- Nb4C5 (#87): PET-OMAD-S (machine-learned potential) formation enthalpy -0.08 eV per atom
- Y6Tl2SiC (#225): vdW-DF-cx formation enthalpy -0.43 eV per atom
- Sr2N (#166): PBE (remark: doubtful: it includes the strain energy of another functional's geometry) formation enthalpy -0.54 eV per atom
- SnSi4C3Ge2 (R3m): SevenNet-l3i5 (machine-learned potential) (remark: doubtful: it relaxed to a cell whose proportions differ from the given one's by over 8%) formation enthalpy 0.33 eV per atom